transition-state theory on r2SCAN+rVV10 (no better than guessing on published processes) gives the initial uptake of (cyclopentadienyl)trimethoxohafnium after the inhibitor bis(dimethylamino)dimethylsilane (100 Pa; a full layer wherever it stays) on bare Ru(0001) versus amorphous HfO2 with 6.7 OH per nm² (precursor at 10 Pa) (remark: this method missed its lab check on sticking probabilities; first steps on ideal surfaces, not a film's selectivity; one patch of a glass that a learned potential made; this approach missed its lab check on selectivity; uptake on HfO2 is rough; uptake on Ru(0001) may be too high) an orders of magnitude by which uptake on Ru(0001) is faster than on HfO$_{2}$ at 150 °C of -0.8, an orders of magnitude by which uptake on Ru(0001) is faster than on HfO$_{2}$ at 250 °C of -0.4 and an orders of magnitude by which uptake on Ru(0001) is faster than on HfO$_{2}$ at 350 °C of -0.2.